YLu3S8 [P1] by PET-OMat-S (machine-learned potential) => ΔE_f -1.7 eV atom⁻¹
ordered AgGaS0.5Se1.5 [C2] by r2SCAN+D3(BJ)-ATM (remark: doubtful: it includes the strain energy of another functional's geometry) => ΔE_f -0.6 eV atom⁻¹
PrRuSi [P4/nmm] by PET-OMat-S (machine-learned potential) => ΔE_f -0.8 eV atom⁻¹
ZrTi2S5Se [Cm] by HSE06 (remark: doubtful: it includes the strain energy of another functional's geometry) => ΔE_f -1.5 eV atom⁻¹
MAX-phase Ti2AlN by HSE06 (remark: doubtful: it includes the strain energy of another functional's geometry) => ΔE_f -1.3 eV atom⁻¹
Sn4HgPbS2Te4 [Cm] by PBEsol => ΔE_f -0.3 eV atom⁻¹
ordered YTe1.25Se0.75 [Fmm2] by r²SCAN => ΔE_f -1.5 eV atom⁻¹
SrAuCuGe2 [I-4m2] by rMS-RPBEl => ΔE_f -0.5 eV atom⁻¹
TiNbGaAl [Pmmm] by PET-OMat-S (machine-learned potential) => ΔE_f -0.4 eV atom⁻¹
Ba8Ni3Pt [R-3m] by HSE06 => ΔE_f -0.2 eV atom⁻¹
PtSn [Pnma] by revTPSS (remark: doubtful: it includes the strain energy of another functional's geometry) => ΔE_f -0.6 eV atom⁻¹; vs expt.: PtSn (NiAs type, P63/mmc): formation enthalpy -117 kJ/mol (298 K)
Cu2HgGeSe2Te2 [Fmm2] by PBEsol => ΔE_f -0.1 eV atom⁻¹
InScZnO4 [R3m] by r²SCAN => ΔE_f -2.5 eV atom⁻¹
CuB2O4 [C2/c] by r²SCAN (remark: not the ground state) => ΔE_f -2.0 eV atom⁻¹
ordered MgSn0.5Ge0.5AsP [C2] by PET-MAD-S 1.6 (machine-learned potential) => ΔE_f -0.4 eV atom⁻¹
ScRhIn5 [P4/mmm] by PBEsol => ΔE_f -0.4 eV atom⁻¹